| Formula | System | Method | Remark | Energy change on dissociation at 0 K [eV] |
|---|---|---|---|---|
| gas-phase dissociation SiH3(hfac)⁺ (in loosely held pieces) → SiH2(hfac) + H⁺ | hfac: hexafluoroacetylacetonato | ωB97M-V//ωB97X-D3(BJ) | not checked against measurements | 5.92 |
| gas-phase dissociation MoCl(NCMe)⁺ → Mo(NCMe)⁺ (rearranged) + Cl | NCMe: acetonitrile | ωB97M-V//ωB97X-D3(BJ) | not checked against measurements | 3.32 |
| dissociation of RuBr(CO)3⁺ into RuBr(CO)2 and CO⁺ in the gas phase | - | ωB97M-V//ωB97X-D3(BJ) | not checked against measurements | 7.41 |
| Hf(O)H2⁻(g) → HfH2⁻(g) + O(g) | - | ωB97M-V//ωB97X-D3(BJ) | not checked against measurements | 8.61 |
| reaction NbFCl2⁺(g) → NbCl2(g) + F⁺(g) | - | ωB97M-V//ωB97X-D3(BJ) | not checked against measurements | 15.02 |
| reaction CHF2CHF⁺(g) → C2HF3(g) + H⁺(g) | parent molecule: 1,2,2-trifluoroethyl radical | ωB97M-V//ωB97X-D3(BJ) | not checked against measurements | 6.10 |
| the gas-phase dissociation SiHF2⁺ → SiHF + F⁺ | - | ωB97M-V//ωB97X-D3(BJ) | not checked against measurements | 14.20 |
| the gas-phase dissociation ZnCl(OtBu)⁻ → ZnCl⁻ + OtBu | - | ωB97M-V//ωB97X-D3(BJ) | not checked against measurements | 2.23 |
| the gas-phase dissociation SiCl2(NMe2)2⁻ → SiCl(NMe2)2 + Cl⁻ | - | ωB97M-V//ωB97X-D3(BJ) | not checked against measurements; the ion is at best metastable; a dipole-bound anion wouldn't show in this basis | 1.18 |
| reaction AlCl2(PH3)⁺(g) → AlCl(PH3)(g) + Cl⁺(g) | - | ωB97M-V//ωB97X-D3(BJ) | not checked against measurements | 10.02 |
| the gas-phase dissociation Ta(NMe2)⁺ → Ta + NMe2⁺ | - | ωB97M-V//ωB97X-D3(BJ) | not checked against measurements; a ground state's spin is unsure; an atom's spin-orbit lowering may be too small; the ion is taken intact, though it has a lower isomer | 5.57 |
| the gas-phase dissociation Ti(C5Me5)(OMe)3⁺ → Ti(OMe)3⁺ + C5Me5 | - | ωB97M-V//ωB97X-D3(BJ) | not checked against measurements | 2.56 |
| gas-phase dissociation ZrCl2(OMe)2⁺ → ZrCl(OMe)2 + Cl⁺ | - | ωB97M-V//ωB97X-D3(BJ) | not checked against measurements | 8.09 |
| reaction RhH(PF3)⁺(g) → RhH⁺(g) + PF3(g) | - | ωB97M-V//ωB97X-D3(BJ) | not checked against measurements; unsure, as CCSD(T) disagrees | 2.28 |
| the gas-phase dissociation OF⁻ → O + F⁻ | - | ωB97M-V//ωB97X-D3(BJ) | not checked against measurements | 1.14 |
| gas-phase dissociation CoCp(CNMe)⁺ → Co(CNMe) + Cp⁺ | CNMe: methyl isocyanide | ωB97M-V//ωB97X-D3(BJ) | not checked against measurements; spin-contaminated | 6.10 |
| gas-phase dissociation InPhCl2⁺ → InCl2⁺ + Ph | - | ωB97M-V//ωB97X-D3(BJ) | not checked against measurements | 1.94 |
| GaClBr⁻(g) → GaCl⁻(g) + Br(g) | - | ωB97M-V//ωB97X-D3(BJ) | not checked against measurements | 4.34 |
| the gas-phase dissociation GeMe3(StBu)⁺ → GeMe3⁺ + StBu | - | ωB97M-V//ωB97X-D3(BJ) | not checked against measurements | 1.65 |
| gas-phase dissociation In(NMe2)2⁺ → In(NMe2)⁺ + NMe2 | - | ωB97M-V//ωB97X-D3(BJ) | not checked against measurements; a ground state's spin is unsure | 1.07 |
| SiFClI⁻(g) → SiFI⁻(g) + Cl(g) | - | ωB97M-V//ωB97X-D3(BJ) | not checked against measurements | 4.75 |
| the gas-phase dissociation SbOCl⁺ → SbO⁺ + Cl | - | ωB97M-V//ωB97X-D3(BJ) | not checked against measurements | 1.64 |
| gas-phase dissociation WCp(CO)2⁺ → WCp(CO) + CO⁺ | - | ωB97M-V//ωB97X-D3(BJ) | not checked against measurements; a ground state's spin is unsure | 9.76 |
| gas-phase Cl-loss channel [TaHCl2]⁺ → [TaHCl]⁺ + Cl | - | ωB97M-V//ωB97X-D3(BJ) | not checked against measurements | 4.91 |